Computed values

[r2SCAN+rVV10] Cs₂AgBaCl₅ (Cmc2₁, #36): E_f = -2.15 eV/atom
[r2SCAN+rVV10] Cs₂ThI₆ (Fm3̄m, #225): E_f = -1.64 eV/atom
[r2SCAN meta-GGA] SrPdZnGe2 (I-4m2): E_f = -0.59 eV/atom
[r2SCAN+rVV10] KEuPS₄ (P2₁/m, #11): E_f = -1.36 eV/atom
[r2SCAN meta-GGA] CaNi₄As₃ (P4/mmm, #123): E_f = -0.52 eV/atom
[r2SCAN+U] double perovskite Ba₂MnMoO₆ (Fm3̄m, #225): E_f = -2.66 eV/atom
[r2SCAN meta-GGA] CoNi₁₄Al (Amm2, #38): E_f = -0.07 eV/atom
[r2SCAN+rVV10] SrHf₄S₈ (C2/m, #12): E_f = -1.90 eV/atom
[r2SCAN meta-GGA] CaMg₄Cu₂ (Cmmm, #65): E_f = -0.04 eV/atom
[r2SCAN+U+rVV10] Ra₂NiCl₆ (Fm3̄m, #225): E_f = -2.29 eV/atom
[r2SCAN meta-GGA] CuBSe₂ (C2/m, #12): E_f = -0.13 eV/atom
[r2SCAN meta-GGA] Sc3PuS6 (P21/m): E_f = -2.17 eV/atom
[r2SCAN meta-GGA] Sc₁₁Pd₄In₉ (Cmmm, #65): E_f = -0.73 eV/atom
[r2SCAN+rVV10] Fr₂PbTe₂ (Ibam, #72): E_f = -0.91 eV/atom
[r2SCAN meta-GGA] HfTiCu (P4/nmm): E_f = -0.12 eV/atom
[r2SCAN meta-GGA] RuGe (Pnma): E_f = -0.22 eV/atom
[r2SCAN meta-GGA] Ag₂CuF₅ (Pbam, #55): E_f = -1.47 eV/atom
[r2SCAN+rVV10] CdSn2O2Br2 (C2/m): E_f = -1.22 eV/atom
[r2SCAN+rVV10] Cs₂NbBr₅Cl (I4mm, #107): E_f = -1.67 eV/atom
[r2SCAN+rVV10] Rb₂PdBr₄ (P4/mmm, #123): E_f = -1.33 eV/atom
[r2SCAN+U+rVV10] BeCoI₄ (I4̄, #82): E_f = -0.46 eV/atom
[r2SCAN meta-GGA] La₃SnGe (Fmmm, #69): E_f = -0.80 eV/atom
[r2SCAN meta-GGA] Ac₂BiHO (I4̄m2, #119): E_f = -1.94 eV/atom
[r2SCAN meta-GGA] Ti₂MnPt (Fm3̄m, #225): E_f = -0.54 eV/atom
[r2SCAN+U] RbTiF₄ (Cmcm, #63): E_f = -3.54 eV/atom
[r2SCAN meta-GGA] Ni₃AuZn₂ (P4/mmm, #123): E_f = -0.12 eV/atom
[r2SCAN+rVV10] NiInZrTe3 (P21/m): E_f = -0.60 eV/atom
[r2SCAN meta-GGA] Sc8As3NS3 (R-3m): E_f = -1.70 eV/atom
[r2SCAN+rVV10] RbNiUTe3 (P21/m): E_f = -0.84 eV/atom
[r2SCAN meta-GGA] Ba6Sr7Ca16 (Fm-3m): E_f = 0.06 eV/atom
[r2SCAN meta-GGA] HoN (Fm-3m): E_f = -2.04 eV/atom; vs experiment: formation enthalpy = -356 kJ/mol, or -1.84 eV/atom (rock salt)
[r2SCAN+U] KNaPuCl₆ (P3̄1c, #163): E_f = -2.13 eV/atom